Calculated properties

We ran HSE on Cu4CdZnGe2O8 in P2/c and found that its theoretical band gap is 1.81 eV. When orthorhombic NbCd2SbO7 in Ima2 is calculated with HSE, the theoretical band gap is 3.61 eV.